DFT results

orthorhombic Be1 Ca2 Sb2 (Ibam, orthorhombic), temperature: 300, grain: 50 by Boltzmann equation in PET-MAD, on a structure that the potential relaxed and DFT didn't => MLIP-BTE fraction of phonon thermal conductivity arising from intermode tunneling at 300 K 2.38 %, Γ_4ph/Γ_total of heat-carrying modes (300 K, BTE, ML potential) 6.0 %, phonon mean free path at 50% cumulative lattice thermal conductivity at 300 K (BTE, machine-learning potential) 42.3 nm, MLIP lattice thermal conductivity in the a direction at 300 K from the phonon BTE 3.79 W m-1 K-1, lattice thermal conductivity κb at 300 K from BTE calculations with an ML potential 3.26 W m-1 K-1, c-axis lattice thermal conductivity at 300 K from the Boltzmann transport equation with a machine-learned potential 4.13 W m-1 K-1
orthorhombic As1 In3 P2 (Imm2, orthorhombic), wavelength: 670, thickness: 2000, diameter: 20, bias: 3, gap: HSE06, bands: semilocal, hole mobility: 500 by a photodiode's simulation (drift-diffusion from r²SCAN and HSE06, with an input set by hand) (remark: with an input set by hand) => photodetector bandwidth 48.53 GHz, quantum efficiency at a wavelength of 670 nm 100 %, bandwidth-efficiency product 48.53 GHz, J_sat 4050.9 A/cm²
orthorhombic Cd1 Ga1 S1 Sb1 (Pmn21, orthorhombic) by DFT-r2SCAN => net magnetization 0.0 Bohr magnetons per atom
W3Al (Fm-3m), (311) surface by DFT-r2SCAN => surface energy per unit area 2.9 J m⁻²